- Ag3PtLa4 (Pmm2, #25): r²SCAN (remark: elastically unstable) C44 16.1 GPa, C55 -2.1 GPa, C66 18.8 GPa
- CuFe2S4 (R3m): r²SCAN C11 178 GPa, C12 74.6 GPa, C13 67.8 GPa, C33 188 GPa, C44 52.7 GPa, C14 5.4 GPa
- BaPdAg2In (Imm2): r²SCAN C11 70.4 GPa, C12 35.4 GPa, C13 58.1 GPa, C22 72.0 GPa, C23 55.3 GPa, C33 84.2 GPa
- FeCrP2O8 (P21/m, #11): r2SCAN+U C11 156 GPa, C12 25.1 GPa, C13 53.0 GPa, C22 171 GPa, C23 15.6 GPa, C33 176 GPa